First-principles data

C8N4S8 (P-1), gap: HSE06, wavelength: 589, thickness: 500; r2SCAN+D4 with independent particles and HSE06's gap; electronic permittivity by independent particles 6.36
Mn4Ca5O10 (C2), gap: HSE06, wavelength: 589, thickness: 500; r2SCAN+U with independent particles and HSE06's gap; electronic permittivity by independent particles 3.87
TiGeTe2Se (Pnma), gap: HSE06, wavelength: 589, thickness: 500; r2SCAN+D4 with independent particles and HSE06's gap; electronic permittivity by independent particles 19.32
RhNa3H4 (I4/mmm), gap: HSE06, wavelength: 589, thickness: 500; r2SCAN with independent particles and HSE06's gap; electronic permittivity by independent particles 5.09
BaCs2Br4 (I-42d), gap: HSE06, wavelength: 589, thickness: 500; r2SCAN+rVV10 with independent particles and HSE06's gap; electronic permittivity by independent particles 3.13
Hg2Cu3S2Cl3 (C2/m), gap: HSE06, wavelength: 589, thickness: 500; r2SCAN+rVV10 with independent particles and HSE06's gap; electronic permittivity by independent particles 5.75
BiBa2H (P4/nmm), gap: HSE06, wavelength: 589, thickness: 500; r2SCAN+rVV10 with independent particles and HSE06's gap; electronic permittivity by independent particles 8.97
CoMnO3 (R-3), gap: own, wavelength: 589, thickness: 500; r2SCAN+U with independent particles and r2SCAN+U's gap; electronic permittivity by independent particles 7.70
AgCaP (Pnma), gap: HSE06, wavelength: 589, thickness: 500; r2SCAN with independent particles and HSE06's gap; electronic permittivity by independent particles 11.02
Mg2CoO3 (Immm), gap: HSE06, wavelength: 400, thickness: 500; r2SCAN+U with independent particles and HSE06's gap; electronic permittivity by independent particles 3.36
Ga3ScN4 (Pm-3m), gap: HSE06, wavelength: 589, thickness: 500; r2SCAN with independent particles and HSE06's gap; electronic permittivity by independent particles 7.34
HgCu2I4 (I-42m), gap: HSE06, wavelength: 1550, thickness: 500; r2SCAN+rVV10 with independent particles and HSE06's gap; electronic permittivity by independent particles 5.93